Simulation summary

SrAg3Ga2 (P6/mmm, #191), point defect Sn_Ga, 1 out of 12
functional: DFT (PBEsol)
DOS within ~0.4 eV of EF: 0.452 states/eV per atom

Mg2VIn3S8 (R-3m), neutral Mg-on-In antisite, 28-atom cell
functional: DFT (PBEsol)
DOS within ~0.4 eV of EF: 0.260 states/eV per atom
spin polarisation of the electronic states near the Fermi level: 98.67 %
total magnetic moment per cell: 3 Bohr magnetons
largest single-site spin moment (m_max): 1.394 Bohr magnetons

TiNiSi4 (C2/m), neutral Ti vacancy, 36-atom cell
functional: BEEF-vdW
DOS within ~0.4 eV of EF: 0.367 states/eV per atom

HfNi6Ge6 (P6/mmm, #191)
functional: vdW-DF-cx
DOS within ~0.4 eV of EF: 0.588 states/eV per atom